Computed values

ZrNb2C3 (space group Immm)
functional: phonons alone in r2SCAN, at 300 K
electron λ_mfp (300 K, r2SCAN, any SOC correction applied): 4.3 nm
r2SCAN electron-phonon resistivity at 300 K, SOC-corrected where applicable: 24.77 μΩ-cm

NiAuSn2 (space group P-3m1)
functional: the Boltzmann equation for a metal (on r2SCAN's electron-phonon coupling, with PBEsol's spin-orbit correction)
electron λ_mfp (300 K, r2SCAN, any SOC correction applied): 10.9 nm
r2SCAN electron-phonon resistivity at 300 K, SOC-corrected where applicable: 11.75 μΩ-cm
300 K resistivity of 8-nm-wide square nanowires from r2SCAN, corrected for spin-orbit interaction where applicable: 21.2 μΩ-cm
Drude relaxation time at 300 K: 10.7 fs
r2SCAN electrical resistivity anisotropy ratio (max/min, including any SOC correction): 2.34
lowest principal value of ρe-ph at 300 K from r2SCAN with any correction for spin-orbit interaction: 9.51 μΩ-cm

Y4N3 (space group R-3m)
functional: phonons alone in r2SCAN, at 300 K
electron λ_mfp (300 K, r2SCAN, any SOC correction applied): 10.9 nm
r2SCAN electron-phonon resistivity at 300 K, SOC-corrected where applicable: 29.72 μΩ-cm

La2Rh2Sn (space group C2/c)
functional: the Boltzmann equation for a metal (on r2SCAN's electron-phonon coupling, with PBEsol's spin-orbit correction)
electron λ_mfp (300 K, r2SCAN, any SOC correction applied): 1.8 nm
r2SCAN electron-phonon resistivity at 300 K, SOC-corrected where applicable: 167.81 μΩ-cm
300 K resistivity of 8-nm-wide square nanowires from r2SCAN, corrected for spin-orbit interaction where applicable: 170.9 μΩ-cm
Drude relaxation time at 300 K (r2SCAN, with any spin-orbit correction): 5.4 fs
resistivity anisotropy ρ_max/ρ_min: 1.30
lowest principal resistivity ρ_min at 300 K (phonon scattering only): 144.17 μΩ-cm

Sc3GaO (space group Pm-3m)
functional: phonons alone in r2SCAN, at 300 K
electron λ_mfp (300 K, r2SCAN, any SOC correction applied): 4.6 nm
ρph(300 K): 32.45 μΩ-cm

YZrPd6 (space group P4/mmm)
functional: phonons alone in r2SCAN, at 300 K
electron λ_mfp (300 K, r2SCAN, any SOC correction applied): 41.1 nm
ρph(300 K): 6.19 μΩ-cm

SrCoGe3 (space group I4mm)
functional: phonons alone in r2SCAN, at 300 K
electron λ_mfp (300 K, r2SCAN, any SOC correction applied): 7.7 nm
ρph(300 K): 27.17 μΩ-cm

Y3Se2S2 (space group C2/m)
functional: phonons alone in r2SCAN, at 300 K
electron λ_mfp (300 K, r2SCAN, any SOC correction applied): 6.8 nm
r2SCAN electron-phonon resistivity at 300 K, SOC-corrected where applicable: 46.14 μΩ-cm

Sc2NS (space group P6_3/mmc)
functional: phonons alone in r2SCAN, at 300 K
electron λ_mfp (300 K, r2SCAN, any SOC correction applied): 5.9 nm
ρph(300 K): 26.87 μΩ-cm

Hf3Cu4Ge2 (space group P-62m)
functional: the Boltzmann equation for a metal (on r2SCAN's electron-phonon coupling, with PBEsol's spin-orbit correction)
electron λ_mfp (300 K, r2SCAN, any SOC correction applied): 5.3 nm
r2SCAN electron-phonon resistivity at 300 K, SOC-corrected where applicable: 63.31 μΩ-cm
300 K resistivity of 8-nm-wide square nanowires from r2SCAN, corrected for spin-orbit interaction where applicable: 86.7 μΩ-cm
Drude relaxation time at 300 K (r2SCAN, with any spin-orbit correction): 13.7 fs
resistivity anisotropy ρ_max/ρ_min: 1.03
lowest principal resistivity ρ_min at 300 K (phonon scattering only): 62.19 μΩ-cm

Ti4AlN2 (space group Cmcm)
functional: phonons alone in r2SCAN, at 300 K
electron λ_mfp (300 K, r2SCAN, any SOC correction applied): 4.9 nm
ρph(300 K): 38.80 μΩ-cm

Hf6IrSb2 (space group P-62m)
functional: the Boltzmann equation for a metal (on r2SCAN's electron-phonon coupling, with PBEsol's spin-orbit correction)
electron λ_mfp (300 K, r2SCAN, any SOC correction applied): 3.7 nm
r2SCAN electron-phonon resistivity at 300 K, SOC-corrected where applicable: 51.94 μΩ-cm
300 K resistivity of 8-nm-wide square nanowires from r2SCAN, corrected for spin-orbit interaction where applicable: 24.8 μΩ-cm
Drude relaxation time at 300 K: 7.82 fs
r2SCAN electrical resistivity anisotropy ratio (max/min, including any SOC correction): 7.51
lowest principal value of ρe-ph at 300 K from r2SCAN with any correction for spin-orbit interaction: 21.92 μΩ-cm

Sc3SbTe2 (space group Immm)
functional: the Boltzmann equation for a metal (on r2SCAN's electron-phonon coupling, with PBEsol's spin-orbit correction)
electron λ_mfp (300 K, r2SCAN, any SOC correction applied): 4.8 nm
ρph(300 K): 33.38 μΩ-cm
300 K resistivity of 8-nm-wide square nanowires from r2SCAN, corrected for spin-orbit interaction where applicable: 38.2 μΩ-cm
Drude relaxation time at 300 K (r2SCAN, with any spin-orbit correction): 8.7 fs
r2SCAN electrical resistivity anisotropy ratio (max/min, including any SOC correction): 1.44
lowest principal value of ρe-ph at 300 K from r2SCAN with any correction for spin-orbit interaction: 28.81 μΩ-cm

Sr2YO3 (space group Immm)
functional: phonons alone in r2SCAN, at 300 K
electron λ_mfp (300 K, r2SCAN, any SOC correction applied): 7.0 nm
ρph(300 K): 27.39 μΩ-cm

C15 Laves phase BaPt2
functional: the Boltzmann equation for a metal (on r2SCAN's electron-phonon coupling, with PBEsol's spin-orbit correction)
electron λ_mfp (300 K, r2SCAN, any SOC correction applied): 8.4 nm
r2SCAN electron-phonon resistivity at 300 K, SOC-corrected where applicable: 32.73 μΩ-cm
300 K resistivity of 8-nm-wide square nanowires from r2SCAN, corrected for spin-orbit interaction where applicable: 66.4 μΩ-cm
Drude relaxation time at 300 K (r2SCAN, with any spin-orbit correction): 14.8 fs
r2SCAN electrical resistivity anisotropy ratio (max/min, including any SOC correction): 1.00
lowest principal value of ρe-ph at 300 K from r2SCAN with any correction for spin-orbit interaction: 32.73 μΩ-cm

MgRu2Si2 (space group I4/mmm)
functional: phonons alone in r2SCAN, at 300 K
electron λ_mfp (300 K, r2SCAN, any SOC correction applied): 23.9 nm
r2SCAN electron-phonon resistivity at 300 K, SOC-corrected where applicable: 14.47 μΩ-cm

Zr2Ge3Si (space group Pmma)
functional: phonons alone in r2SCAN, at 300 K
electron λ_mfp (300 K, r2SCAN, any SOC correction applied): 12.4 nm
r2SCAN electron-phonon resistivity at 300 K, SOC-corrected where applicable: 21.78 μΩ-cm

Zr2TiN (space group Immm)
functional: phonons alone in r2SCAN, at 300 K
electron λ_mfp (300 K, r2SCAN, any SOC correction applied): 5.0 nm
r2SCAN electron-phonon resistivity at 300 K, SOC-corrected where applicable: 35.18 μΩ-cm

Hf3Ni4Ge4 (space group Immm)
functional: the Boltzmann equation for a metal (on r2SCAN's electron-phonon coupling, with PBEsol's spin-orbit correction)
electron λ_mfp (300 K, r2SCAN, any SOC correction applied): 11.8 nm
ρph(300 K): 45.50 μΩ-cm
300 K resistivity of 8-nm-wide square nanowires from r2SCAN, corrected for spin-orbit interaction where applicable: 54.8 μΩ-cm
Drude relaxation time at 300 K (r2SCAN, with any spin-orbit correction): 24.2 fs
r2SCAN electrical resistivity anisotropy ratio (max/min, including any SOC correction): 5.27
lowest principal value of ρe-ph at 300 K from r2SCAN with any correction for spin-orbit interaction: 28.48 μΩ-cm

Nb2VB6 (space group P6/mmm)
functional: phonons alone in r2SCAN, at 300 K
electron λ_mfp (300 K, r2SCAN, any SOC correction applied): 6.9 nm
ρph(300 K): 11.70 μΩ-cm

LaCdAl (space group C2/m)
functional: phonons alone in r2SCAN, at 300 K
electron λ_mfp (300 K, r2SCAN, any SOC correction applied): 6.3 nm
ρph(300 K): 59.14 μΩ-cm

cubic perovskite BaNbO3 (space group Pm-3m)
functional: phonons alone in r2SCAN, at 300 K
electron λ_mfp (300 K, r2SCAN, any SOC correction applied): 16.0 nm
r2SCAN electron-phonon resistivity at 300 K, SOC-corrected where applicable: 9.94 μΩ-cm

MgSn2As2 (space group R-3m)
functional: the Boltzmann equation for a metal (on r2SCAN's electron-phonon coupling, with PBEsol's spin-orbit correction)
electron λ_mfp (300 K, r2SCAN, any SOC correction applied): 7.7 nm
ρph(300 K): 39.47 μΩ-cm
300 K resistivity of 8-nm-wide square nanowires from r2SCAN, corrected for spin-orbit interaction where applicable: 63.6 μΩ-cm
Drude relaxation time at 300 K (r2SCAN, with any spin-orbit correction): 9.8 fs
r2SCAN electrical resistivity anisotropy ratio (max/min, including any SOC correction): 1.34
lowest principal value of ρe-ph at 300 K from r2SCAN with any correction for spin-orbit interaction: 36.13 μΩ-cm

Ni5GeAs (space group P4/mmm)
functional: phonons alone in r2SCAN, at 300 K
electron λ_mfp (300 K, r2SCAN, any SOC correction applied): 6.3 nm
r2SCAN electron-phonon resistivity at 300 K, SOC-corrected where applicable: 24.45 μΩ-cm

Nb3C (space group Pmmn)
functional: phonons alone in r2SCAN, at 300 K
electron λ_mfp (300 K, r2SCAN, any SOC correction applied): 6.3 nm
ρph(300 K): 26.39 μΩ-cm

HfTi2C (space group Cmmm)
functional: the Boltzmann equation for a metal (on r2SCAN's electron-phonon coupling, with PBEsol's spin-orbit correction)
electron λ_mfp (300 K, r2SCAN, any SOC correction applied): 4.3 nm
r2SCAN electron-phonon resistivity at 300 K, SOC-corrected where applicable: 32.21 μΩ-cm
300 K resistivity of 8-nm-wide square nanowires from r2SCAN, corrected for spin-orbit interaction where applicable: 40.5 μΩ-cm
Drude relaxation time at 300 K (r2SCAN, with any spin-orbit correction): 10.6 fs
resistivity anisotropy ρ_max/ρ_min: 1.48
lowest principal resistivity ρ_min at 300 K (phonon scattering only): 28.74 μΩ-cm

Sc5AsS5 (space group C2/m)
functional: phonons alone in r2SCAN, at 300 K
electron λ_mfp (300 K, r2SCAN, any SOC correction applied): 8.7 nm
r2SCAN electron-phonon resistivity at 300 K, SOC-corrected where applicable: 25.67 μΩ-cm

NbNi2Al5 (space group I4/mmm)
functional: phonons alone in r2SCAN, at 300 K
electron λ_mfp (300 K, r2SCAN, any SOC correction applied): 11.4 nm
r2SCAN electron-phonon resistivity at 300 K, SOC-corrected where applicable: 16.68 μΩ-cm

Zr3ZnB (space group Cmcm)
functional: phonons alone in r2SCAN, at 300 K
electron λ_mfp (300 K, r2SCAN, any SOC correction applied): 2.9 nm
r2SCAN electron-phonon resistivity at 300 K, SOC-corrected where applicable: 85.00 μΩ-cm

RbGa7 (space group R-3m)
functional: phonons alone in r2SCAN, at 300 K
electron λ_mfp (300 K, r2SCAN, any SOC correction applied): 10.0 nm
r2SCAN electron-phonon resistivity at 300 K, SOC-corrected where applicable: 112.49 μΩ-cm

CaTh4Bi5 (space group Immm)
functional: the Boltzmann equation for a metal (on r2SCAN's electron-phonon coupling, with PBEsol's spin-orbit correction)
electron λ_mfp (300 K, r2SCAN, any SOC correction applied): 5.0 nm
r2SCAN electron-phonon resistivity at 300 K, SOC-corrected where applicable: 53.03 μΩ-cm
300 K resistivity of 8-nm-wide square nanowires from r2SCAN, corrected for spin-orbit interaction where applicable: 52.4 μΩ-cm
Drude relaxation time at 300 K (r2SCAN, with any spin-orbit correction): 9.9 fs
resistivity anisotropy ρ_max/ρ_min: 1.97
lowest principal resistivity ρ_min at 300 K (phonon scattering only): 41.78 μΩ-cm

CrB-type scandium monosilicide
functional: phonons alone in r2SCAN, at 300 K
electron λ_mfp (300 K, r2SCAN, any SOC correction applied): 9.3 nm
r2SCAN electron-phonon resistivity at 300 K, SOC-corrected where applicable: 17.71 μΩ-cm